{"formula": "otherwise bare GaSb(110)", "case": "reaction PH2* → PH* + H* (decomposition of an adsorbed fragment; the group's H moves to a surface Sb atom that is three or more bonds from its site, and its P atom bonds to a surface Ga atom that is two bonds from its site) at two bonded surface atoms (Ga-PH2 and Sb-H), surface cell area 1.58 nm²", "xc": "r2SCAN+rVV10", "remark": "the surface rearranged as it relaxed", "length of the new H-Sb bond in the product [Å]": 1.70, "length of the new P-Ga bond in the product [Å]": 2.33}